compound	symmetry	theory	remark	enthalpy of mixing ΔH_mix from the F-43m end members GaSb and InSb [meV per atom]
CuAu-ordered InGaSb2	P-4m2	DFT-LDA	doubtful: it includes the strain energy of another functional's geometry	15.59